{"formula": "dissociation of adsorbed CH₃CH(CH₃)CHC(CH₃)CH₃ into adsorbed CH₃C(CH₃)CHC(CH₃)CH₃ and H on Ru(101̄1)", "xc": "harmonic transition-state theory on r2SCAN+rVV10//rev-vdW-DF2", "remark": "the same calculation in rev-vdW-DF2 missed its lab check on barriers", "log10 of the forward rate constant in s⁻¹ (200 °C)": 12.1, "log10 of the forward rate constant in s⁻¹ (300 °C)": 12.2, "log10 of the forward rate constant in s⁻¹ (400 °C)": 12.3, "log10 of the backward rate constant in s⁻¹ (300 °C, per site at unit coverages)": 5.5, "log10 of the reaction probability per collision from the gas (300 °C)": 0.0}
{"formula": "the reaction BCl* + H* → HCl* + B* on Mo(321)", "xc": "harmonic transition-state theory on rev-vdW-DF2", "remark": "this method missed its lab check on barriers; only an estimate, as no saddle converged", "log10 of the forward rate constant in s⁻¹ (200 °C, per site at unit coverages)": -17.1, "log10 of the forward rate constant in s⁻¹ (300 °C, per site at unit coverages)": -11.7, "log10 of the forward rate constant in s⁻¹ (400 °C, per site at unit coverages)": -7.9, "log10 of the backward rate constant in s⁻¹ (300 °C, per site at unit coverages)": 5.3}